Simulation summary

C28H28N2O8 [No. 2] | r2SCAN+rVV10 | Bader partial charge averaged over C sites 0.33 e | Bader partial charge averaged over H sites 0.12 e | Bader partial charge averaged over O sites -1.23 e | Bader partial charge averaged over N sites -1.31 e